Simulation summary

Within r2SCAN + T-matrix and Boltzmann transport, the point defect Cd<sub>Si</sub> in 4H-SiC (P6<sub>3</sub>mc) (4H phase, h site of the Si sublattice, +1 charge state, spin moment 3 μ<sub>B</sub>, excluding scattering by free carriers, isotropic average) (remark: this method missed its lab check on dopants that give free carriers; the defect's scattering is probably a little low; leaves out scattering by the defect's spin or reorientation) is found to have a defect concentration n<sub>d</sub> that lowers κ<sub>L</sub> by 10% at 300 K of 1.5e+18 cm^-3 and a defect concentration n<sub>d</sub> that lowers κ<sub>L</sub> by 50% at 300 K of 4.4e+19 cm^-3.

The point defect Au<sub>i</sub> in ZB GaAs (defects of charge +1, ignoring scattering from mobile carriers) was studied in HSE06 (partly with r2SCAN force constants) + T-matrix and Boltzmann transport (remark: the same calculation in r2SCAN missed its lab check on dopants that give free carriers; the defect's scattering is probably a little low; rough, as an atom is too loosely held to be harmonic), where its defect concentration n<sub>d</sub> that lowers κ<sub>L</sub> by 10% at 300 K equals 2.3e+18 cm^-3 and its defect concentration n<sub>d</sub> that lowers κ<sub>L</sub> by 50% at 300 K equals 4.9e+19 cm^-3.

Within r2SCAN + T-matrix and Boltzmann transport, the point defect C<sub>O</sub> in wurtzite ZnO (P6<sub>3</sub>mc) (charge state +4, off-site C (interstitial–vacancy-like), free-carrier scattering neglected, directionally averaged) (remark: this method missed its lab check on dopants that give free carriers; the defect's scattering is probably a little low; rough, as an atom is too loosely held to be harmonic) is found to have a defect concentration n<sub>d</sub> that lowers κ<sub>L</sub> by 10% at 300 K of 1.8e+18 cm^-3 and a defect concentration n<sub>d</sub> that lowers κ<sub>L</sub> by 50% at 300 K of 2.8e+19 cm^-3.

Within PBEsol (partly with r2SCAN force constants) + T-matrix and Boltzmann transport, the point defect Ta<sub>i</sub> in zincblende BP (F-43m) (defects of charge +1, ignoring scattering from mobile carriers) (remark: the same calculation in r2SCAN missed its lab check on dopants that give free carriers; from a small supercell, whose images affect the defect strongly) is found to have a defect concentration n<sub>d</sub> that lowers κ<sub>L</sub> by 10% at 300 K of 4.9e+17 cm^-3 and a defect concentration n<sub>d</sub> that lowers κ<sub>L</sub> by 50% at 300 K of 8.3e+18 cm^-3.